DFT results

CaNiZnGe₂ (calcium nickel zinc germanide) (No. 119) was studied in r2SCAN meta-GGA, where its volume equals 17.3 Å³/atom.

Within r2SCAN meta-GGA, RbNi₂Se₃ (rubidium nickel selenide) (No. 166) is found to have a volume of 24.2 Å³/atom.

Within r2SCAN meta-GGA, intermetallic ScPdCu₄ (No. 216) is found to have a volume of 13.4 Å³/atom.

Within r2SCAN meta-GGA, intermetallic YbPtZn (No. 62) is found to have a volume of 19.1 Å³/atom.